Calculated properties

r2SCAN+rVV10 predicts that barium-doped ZrO2, monoclinic P21/c polymorph, 3.12% cation-site substitution, 1.56% of O sites vacant as compensation (epitaxially strained to the (111) plane of the polar phase at +1% biaxial strain, in its own lowest-energy orientation, single Zr31BaO63 SQS) has a mean Born effective charge of Ba of 2.91 e, a mean Born effective charge of Zr of 5.31 e and a mean Born effective charge of O of -2.66 e.
r2SCAN+rVV10 gives barium-doped Hf0.5Zr0.5O2 in the polar Pca2_1 phase, Ba on 3.12% of cation sites with compensating V_O on 1.56% of O sites ((001) layer biaxially strained by 0%, one Zr16Hf15BaO63 quasirandom cell, no configurational averaging) a mean Born effective charge of Ba of 2.86 e, a mean Born effective charge of Hf of 5.24 e, a mean Born effective charge of Zr of 5.30 e and a mean Born effective charge of O of -2.64 e.
r2SCAN+rVV10 predicts that charge-compensated Ba-doped tetragonal HfO2 (P42/nmc) with Ba on 3.12% of cation sites and vacancies on 1.56% of O sites (epitaxially strained to the (111) plane of the polar phase at 0% biaxial strain, in its own lowest-energy orientation, single Hf31BaO63 SQS) (remark: the tetragonal cell is distorted, and is tetragonal only on average) has a mean Born effective charge of Ba of 2.78 e, a mean Born effective charge of Hf of 5.24 e and a mean Born effective charge of O of -2.62 e.